At the LDA level, ZrTi2NiSi4 (space group Pm) shows a density of states within about 0.2 eV of the Fermi level of 0.570 states/eV per atom.
According to SCAN, ordered Hf₀.₅Zr₀.₂₅Ti₀.₂₅N (space group C2/m, No. 12) has a density of states within about 0.2 eV of the Fermi level of 0.361 states/eV per atom.
At the BLYP level, Ag₃AlS₄ (space group I4̄2m, No. 121) (on the lattice of Cu3AlS4) shows a density of states within about 0.2 eV of the Fermi level of 0.588 states/eV per atom.
According to PBEsol, Rh2Co (space group C2/m) (-1.5% uniaxial strain along [010]) has a density of states within about 0.2 eV of the Fermi level of 1.390 states/eV per atom, a spin polarisation near the Fermi level of 11.11 %, a largest spin moment on one atom of 1.851 μB, an energy relative to the unstrained cell of 3.484 meV/atom and a uniaxial stress, positive in tension of -5.863 GPa.
According to vdW-DF-cx, CdSnMg₂O₄ (space group Pmm2, No. 25) (remark: doubtful: it relaxed to a cell whose proportions differ from the given one's by over 8%) has a volume of 15.2 Å³/atom.
At the PBEsol level, Pb₄MnSe₂Te₃ (space group I4mm, No. 107) (remark: not the ground state) shows a volume of 29.6 Å³/atom.
According to rev-vdW-DF2, Ta₃SBr₇ (space group Cm, No. 8) (+3% uniaxial strain along [010], other dimensions held) has a median energy of the optical transitions of 4.361 eV, an energy relative to the unstrained cell of 6.689 meV/atom and a uniaxial stress, positive in tension of 2.894 GPa.
According to PBEsol, Sc₂Pt₂Al (space group Immm, No. 71) has an elastic Debye temperature of 289.2 K.
At the r2SCAN level, Co₈InSiAl₆ (space group Fmmm, No. 69) shows a density of states within about 0.4 eV of the Fermi level of 0.419 states/eV per atom, a spin polarisation near the Fermi level of 42.26 % and a largest spin moment on one atom of 0.554 μB.
According to PBEsol, Ba₃Sc₂O₇ (space group I4/mmm, No. 139) has a volume of 15.4 Å³/atom.
According to HSE06, Ca2PtCuAl4 (space group Amm2) has a formation energy of -0.63 eV/atom.
At the WC level, K2LiCrH6 (space group P-3m1) shows a formation energy of -0.22 eV/atom.
According to PBEsol, Fe₂MnPdNi₄ (space group P4/mmm, No. 123) (remark: without LO-TO splitting) has a highest zone-center phonon of 293 cm-1.
At the PBEsol level, W₆CoPtNi₄ (space group Amm2, No. 38) (-4.5% biaxial strain in the (100) plane, other dimensions held) shows a density of states within about 0.4 eV of the Fermi level of 0.735 states/eV per atom, an energy relative to the unstrained cell of 136.4 meV/atom and a mean in-plane stress, positive in tension of -40.81 GPa.
At the HSEsol+SOC level, Ti₄TaC₅ (space group I4/m, No. 87) shows a theoretical band gap of 0.00 eV.
At the HSE12s level, V₂RuIrRh₈ (space group C2/m, No. 12) (+2.4% shear strain between [100] and [010]) shows a density of states within about 0.4 eV of the Fermi level of 0.599 states/eV per atom.
At the HSEsol level, MgZn2Te3 (space group P-3m1) shows a theoretical band gap of 0.00 eV.
According to LDA, BaBi₂Se₆ (space group P3̄1m, No. 162) (remark: doubtful: it includes the strain energy of another functional's geometry) has a formation energy of -0.41 eV/atom.
At the PBEsol level, YNiS₃ (space group Pnma, No. 62) shows a formation energy of -1.19 eV/atom.
At the r2SCAN level, NbW₄Co₅ (space group P4/mmm, No. 123) shows a density of states within about 0.2 eV of the Fermi level of 1.221 states/eV per atom.
According to r2SCAN, Zr2Ti4FeAs2 (space group Amm2) has a density of states within about 0.2 eV of the Fermi level of 0.904 states/eV per atom.
According to HSE06+D3, sulfuryl dichloride (space group Fdd2, No. 43) (at 2 GPa) has a theoretical band gap of 5.88 eV.
According to PBEsol, NbMoC₂ (space group P6̄m2, No. 187) has a bulk modulus of 326 GPa.
According to GAM, TaCo₅ (space group Cmmm, No. 65) (spins ferromagnetic) (remark: doubtful: it includes the strain energy of another functional's geometry) has a formation energy of 0.06 eV/atom.